Computed values

| Formula | Symmetry | System | Functional | Remark | Result |
|---|---|---|---|---|---|
| Cu2SnTe3 | Imm2 | (101) surface | r2SCAN+rVV10 | - | specific surface energy 0.42 J/m² |
| SnSe(100) [Pnma] on CuSbS2(001) [Pnma] | - | - | r2SCAN+rVV10 | - | interfacial work of separation 0.440 J/m²; minimum atom–atom distance between film and substrate 2.52 Å; interface dipole -0.405 eV |
| Cu2SnTe3(010) [Imm2] on CuAl(11-2) [C2/m] | - | - | r2SCAN+rVV10 | - | interfacial work of separation 1.30 J/m²; minimum atom–atom distance between film and substrate 2.43 Å; contact potential 0.0896 eV |
| BN(110) [F-43m]/MgTi2O5(001) [Cmcm] junction, coincidence cell 3 | - | - | r2SCAN+rVV10 with HSE06 band edges | - | valence-band offset (BN minus MgTi2O5) 1.87 eV; conduction-band offset (BN minus MgTi2O5) 3.21 eV |
| interface between Ni3Tc and a-ZrO2 | - | - | r²SCAN | a learned potential made the glass; this method failed a lab check: effective work function on HfO₂ | effective workfunction Φ_eff 4.40 eV |
| P21/m V2O5(001) on F-43m BeS(111)B | - | - | r2SCAN+rVV10 | - | interfacial work of separation 0.639 J/m²; minimum atom–atom distance between film and substrate 1.56 Å; interface dipole 0.857 eV |
| Ge0.875Sn0.125/Si0.03125Ge0.84375Sn0.125 heterostructure on a (001) Ge substrate | - | - | HSE06 + spin-orbit coupling | - | conduction-band offset (Si0.03125Ge0.84375Sn0.125 minus Ge0.875Sn0.125) 0.0290 eV; valence-band offset (Ge0.875Sn0.125 minus Si0.03125Ge0.84375Sn0.125) 0.0240 eV; theoretical band gap Eg of Si0.03125Ge0.84375Sn0.125 0.436 eV |
| Fe(100) [Im-3m] on TaN(100) [Fm-3m] | - | - | r2SCAN+rVV10 | - | interfacial work of separation 2.68 J/m²; minimum atom–atom distance between film and substrate 1.98 Å; contact potential 0.887 eV |
| ordered In0.875Ga0.125P | No. 216 | - | HSE06 with spin-orbit coupling where it matters, at 300 K | - | density of states effective mass for electrons mde with the HSE06 hybrid functional 0.10 m_0 |
| Cr(110) in contact with ZnO(10−10) | - | - | r2SCAN+rVV10 | this method failed a lab check: a work of adhesion's change between two substrates | interfacial work of separation 2.29 J/m²; work of adhesion (lesser of the work of separation and twice the metal surface energy) 2.29 J/m²; wetting angle θ 106 deg |
| Zr(10-10) [P63/mmc]/CaO(100) [Fm-3m] interface | - | - | r2SCAN+rVV10 with HSE06 band edges | this method failed a lab check: a barrier's change between two metals on one substrate | electron injection barrier 0.925 eV; hole injection barrier 4.39 eV |
| Ag(100) [Fm-3m]/Mg2SiO4(100) [Pnma] interface | - | - | r2SCAN+rVV10 with HSE06 band edges | this method failed a lab check: a barrier's change between two metals on one substrate | electron injection barrier 3.38 eV; hole injection barrier 3.40 eV |